Within PBE, Na2CoRuO4 in C2/m (biaxially strained by +0.8% in the (100) plane) is found to have a density of states within about 0.2 eV of the Fermi level of 0.603 states/eV per atom, a spin polarisation near the Fermi level of -74.11 %, a largest spin moment on one atom of 2.571 μB, an energy relative to the unstrained cell of 1.061 meV/atom and a mean in-plane stress, positive in tension of 1.741 GPa.